Simulation summary

Formula & Space group & Case & Method & Remark & Result \\
\hline
pristine (-111) facet of m-ZrO$_{2}$ & - & surface Zr atom (bonded to 6 O, and to O of the adsorbate; 1.4 Å below the adsorbate-free surface's top heavy atom) beside adsorbed atomic O, adsorbed at a surface density of 0.75 × 10¹⁴ per cm² & r2SCAN on r2SCAN+rVV10 geometries & - & Bader charge of Zr (ground state) 2.64 e; Bader charge of Zr (with the core hole, counting its charge) 2.68 e \\
ordered Hf$_{0.5}$Zr$_{0.5}$O$_{2}$ & Pc, no. 7 & Vac$_{\mathrm{O}}$-La$_{\mathrm{Zr}}$, polar orthorhombic phase, Hf and Zr in alternate (001) planes, charge +1, on the O site with 2 Zr at 2.04 to 2.16 Å and 1 Hf at 2.13 Å, atom: Zr with 7 O at 2.00 to 2.89 Å, 2.4 Å from the defect & r²SCAN & - & Bader charge of Zr (ground state) 2.63 e; change in the Bader charge of Zr (from the perfect crystal) -0.04 e \\
trigonal ditantalum nitride (Ta$_{2}$N) & P-31m, no. 162 & vacancy-mediated Zr diffusion, Ta-site substitutional–vacancy pair, vacancy also on the Ta site & r²SCAN & - & Bader charge of Zr (at the transition state) 1.32 e; magnetic moment of Zr (at the transition state) 0 μB; relaxation volume (at the transition state) 1.5 Å³; shortest Zr-N distance (at the transition state) 2.18 Å; shortest Zr-Ta distance (at the transition state) 2.61 Å \\
hexagonal tantalum disilicide (TaSi$_{2}$) & P6$_{2}$22, no. 180 & vacancy-mediated Zr diffusion, Ta-site substitutional–vacancy pair, vacancy also on the Ta site & r²SCAN & - & Bader charge of Zr (at the transition state) 1.32 e; magnetic moment of Zr (at the transition state) 0 μB; relaxation volume (at the transition state) 9.7 Å³; shortest Zr-Si distance (at the transition state) 2.63 Å; shortest Zr-Ta distance (at the transition state) 3.21 Å \\
interstitial Zr in a-SiN:H with 20 at.% H & - & q = 0 e, averaged over the simulation cells & r²SCAN & the glass is a bond-switching model; the guest binds to a flaw of the glass in some cells & Bader charge of Zr (at the start of migration) 2.35 e; net spin moment (at the start of migration) 0.0 μB; distance from Zr to its nearest atom (at the start of migration) 1.83 Å; strain energy of the glass (at the start of migration) 10.58 eV \\
orthorhombic dimolybdenum carbide (Mo$_{2}$C) & Pbcn, no. 60 & vacancy-mediated Zr diffusion, substituting for Mo, with an Mo vacancy partner, cell setting a < c < b & r²SCAN & - & Bader charge of Zr (at the transition state) 1.60 e; magnetic moment of Zr (at the transition state) 0 μB; relaxation volume (at the transition state) 2.3 Å³; shortest Zr-C distance (at the transition state) 2.20 Å \\
dried amorphous SiO2, with strained, exposed Si and 1.4 free OH per nm² & - & Zr atom (bonded to 4 N, and to O of the surface) of intact adsorbed Zr(NEtMe)4, coverage 0.69 per nm² & r2SCAN on r2SCAN+rVV10 geometries & one small patch, and a learned potential made the glass; the surface is metastable, as it has a lower form; at best metastable, as a reacted form is lower & Bader charge of Zr (ground state) 2.37 e; Bader charge of Zr (with the core hole, counting its charge) 2.28 e; adsorbate's gain of Bader electrons with the core hole (which overstates the charge transfer) 0.14 \\
tetragonal Ta$_{4}$N$_{5}$ & I4/m, no. 87 & Zr$_{\mathrm{Ta}}$ defect & r²SCAN & - & Bader charge of Zr 2.14 e; magnetic moment of Zr 0 μB; relaxation volume 3.7 Å³; shortest Zr-N distance 2.15 Å \\
Hf$_{0.5}$Zr$_{0.5}$O$_{2}$ (orthorhombic) between TiN(111) contacts & - & Zr atom (bonded to 4 O at 2.08 to 2.35 Å and 1 Ti at 3.72 Å; 1.9 Å from the defect's centre; 2.8 Å into the orthorhombic Hf0.5Zr0.5O2 from the electrode's outer plane that the polarization points towards) at an O vacancy (4.4 Å into the orthorhombic Hf0.5Zr0.5O2 from the electrode's outer plane that the polarization points towards) in a stack & r²SCAN & one small model of the interface; the stack's own moments are left out & Bader charge of Zr (ground state) 1.53 e; gain of electrons on the atom with a core hole (in the bands within about 1 eV of the Fermi level) 0.81 \\
Zr on W's site in amorphous W2C & - & mean over sites & r²SCAN & a learned potential made the glass & Bader charge of Zr 1.54 e; Bader volume of Zr 12.3 Å³; magnetic moment of Zr 0 μB; distance from Zr to its nearest atom 2.30 Å \\